- bare Cu(100), C atom (bonded to 2 H and C, and to Cu of the surface; one of 2 alike) of intact adsorbed C2H4, coverage 0.99 per nm²: r²SCAN on r²SCAN+rVV10 geometries C Bader charge (ground state) -0.26 e, Bader charge of C with the core hole (hole charge included) -1.28 e, Bader electrons gained by the adsorbate upon core-hole creation (overestimates the charge transfer) 0.80
- polar orthorhombic (Pca21) ZrO2 with Sn on 6.25% of the cation sites, clamped to the polar phase's (001) plane at 0% biaxial strain, in its own lowest orientation, one quasi-random Zr30Sn2O64 cell: DFT (r2SCAN) (remark: not checked against measurements) shortest pseudocubic lattice parameter 5.068 Å, intermediate pseudocubic lattice constant 5.100 Å, longest pseudocubic lattice constant 5.297 Å
- protolytic elimination of HF from NbF3I2 + HI to form NbF2I3 in the gas phase: ωB97M-V//ωB97X-D3(BJ) (remark: this method missed its lab check on transition metals' reaction enthalpies) heat of reaction ΔH at 298 K 36.6 kJ mol⁻¹, molar Gibbs energy change on reaction at 100 °C and a pressure of 1 bar 42.5 kJ mol⁻¹, molar Gibbs energy change on reaction at 200 °C and a pressure of 1 bar 44.2 kJ mol⁻¹, molar Gibbs energy change on reaction at 300 °C and a pressure of 1 bar 45.9 kJ mol⁻¹, molar Gibbs energy change on reaction at 400 °C and a pressure of 1 bar 47.7 kJ mol⁻¹
- EtOH adsorbed on bare monoclinic ZrO2(001), coverage 0.93 per nm², reacted: split into C2H5O (on Zr) and H (on O), 1 O-H bond opened: r²SCAN+rVV10 (remark: the surface is metastable, as it has a lower form; other products may be lower) reactive chemisorption energy, gas-phase reference (negative = exothermic) -2.70 eV
- Ni (nickel) (space group Fm-3m), freestanding 1.84 nm thick membrane with (110) surface orientation, made, 15 atomic layers: RPBE on rescaled PBEsol geometries density of states at the Fermi level 1.69 states/(eV atom)
- zircon-type hafnium silicate, Si on the Hf site next to Ti on the Hf site, in its lowest form at each charge: DD-r²SCAN (remark: the supercell may bias an open shell's anisotropy; not checked against measurements) lowest principal value of the force dipole tensor at defect charge q = +1, Fermi level at the top of the valence band (positive when it dilates the crystal) -34.1 eV, intermediate principal double-force moment of the defect (elastic dipole, positive = expansive), charge +1, Fermi level at the top of the valence band -27.2 eV, elastic dipole tensor, max. principal value (q = +1, EF at VBM, > 0 for expansion) -11.7 eV
- SiH3Cl on Si-terminated C54 TiSi2(111) with preadsorbed N(CH3)2 (3.7 nm⁻²), 1.36 nm² cell: r²SCAN+rVV10//rev-vdW-DF2 (remark: the same calculation in rev-vdW-DF2 missed its lab check on clean surfaces; an adsorbed state may be short-lived; it may split as it lands) Ead (negative = bound) -0.31 eV
- hydroxylated anatase TiO2(001), with 4.7 terminal OH per nm², C atom (in C10H31N5Ta; bonded to 3 H and N; one of 10 alike) of reacted Ta(NMe2)5 (turned into C10H31N5Ta (with H from the slab, on O)), coverage 0.78 per nm²: HSE06 ΔSCF on r²SCAN+rVV10 geometries (remark: its lab check passed, but had no case like this; the real surface's full reconstruction is left out; other products may be lower) EB(C 1s) (adsorbate-free surface E_vac = 0, calibrated to one experimental line) 290.70 eV
- silicon-doped GaAlAs2 (P-4m2) containing 3.4×10²⁰ cm⁻³ of substitutional Si_Ga (3.12% of that sublattice), ordered alloy, periodic array of neutral dopants, at the undoped r2SCAN lattice, no spin-orbit coupling: TASK on r²SCAN geometries (remark: not checked against measurements; the band is ill-defined at some k-points) band velocity renormalization v/v_undoped at the Fermi surface (corrected for Brillouin-zone folding) 0.98, unfolded spectral weight at the Fermi wave vector kF 78 %, contribution of silicon orbitals to the band on the Fermi surface (FS) 8.4 %, host band weight on the substitution site before doping (at the Fermi surface) 1.6 %
- CdTe (cadmium telluride), H interstitial defect, charge +1, atom: Te with 1 H at 1.67 Å and 3 Cd at 2.93 to 2.94 Å, 1.7 Å from the defect: r²SCAN ΔSCF (remark: such values missed their lab check, which had only other elements) Te 3d BE shift vs. pristine crystal 1.30 eV, initial-state contribution to the Te 3d core-level shift relative to the perfect crystal 1.02 eV, final-state term of the Te 3d CLS (referenced to the defect-free bulk) 0.28 eV
- hydroxylated α-Al2O3(0001), with 15.3 bridging OH per nm², surface O atom (bonded to 2 Al, and to W of the adsorbate; accepting an H bond from O; level with the adsorbate-free surface's top heavy atom) beside the adsorbed product of the step O-WCl4* + H2O → O-WCl3(OH)* + HCl (earlier: WCl5 binds at O-H and loses Cl as HCl), coverage 0.73 per nm²: HSE06 ΔSCF on r²SCAN+rVV10 geometries (remark: its lab check passed, but had no case like this; the product may have lower forms) EB(O 1s) (adsorbate-free surface E_vac = 0, calibrated to one experimental line) 534.48 eV, binding energy offset of the oxygen 1s photoemission peak from the substrate's own peak 0.33 eV
- zircon-type ZrSiO4, Al on the Si site next to a H interstitial defect, charge 0, C1 symmetry, local vibrational mode: the 3rd highest of 4, a bend or wag of H across its bond to O, in a phonon gap: HSE06 at r²SCAN's lattice (remark: its lab check passed, but had no case like this) harm. freq. 784 cm^-1
- luzonite Ga3AlAs4 (space group P-43m), Cd on Al's site, an ordered alloy, with the pure elements as reservoirs: r²SCAN with HSE06 band edges (remark: not checked against measurements) defect formation energy with EF halfway between the VBM and CBM 1.21 eV, ground-state defect charge for EF − EV = Eg/2 -1 e
- vacant Al site near the interface of Si3N4 on both polar faces of Al0.25Ga0.75N, 3.2 Å into the Al0.25Ga0.75N from interface 1, the metal face, (0001), of Al0.25Ga0.75N against Si3N4, at a site bonded to 4 N: TASK (remark: one site in one model; the defect moves or rebonds away from this site; the same calculation in HSE06 missed its lab check) trap energy ET − EV for the 0/-1 transition, with respect to the Al0.25Ga0.75N valence band 0.94 eV, trap energy ET − EV for the -1/-2 transition, with respect to the Al0.25Ga0.75N valence band 1.30 eV
- Ta3N5 (tantalum(V) nitride) (space group Cmcm), Pb on the Ta site, on the 8f site with 6 N neighbours at a mean 2.09 Å: hybrid DFT (HSE06) (remark: spin-orbit coupling matters here, and is left out; not checked against measurements) (-1/+3) thermodynamic transition level above the valence band edge 1.03 eV, (-1/+3) thermodynamic transition level below the conduction band edge 1.24 eV
- pristine InAs (110) facet, surface As atom (bonded to 3 In, and to W of the adsorbate; 0.4 Å below the adsorbate-free surface's top heavy atom) beside the adsorbed product of the step WF6 → WF5* + F*, coverage 0.64 per nm²: PBEsol ΔSCF on r²SCAN+rVV10 geometries (remark: its lab check passed, but had no case like this; its calibration, in a metal, may not carry over; the product may have lower forms; less sure, as electrons probably drifted into a level that the hole pulls down) EB(As 3d5/2) (adsorbate-free surface E_vac = 0, calibrated to one experimental line) 45.68 eV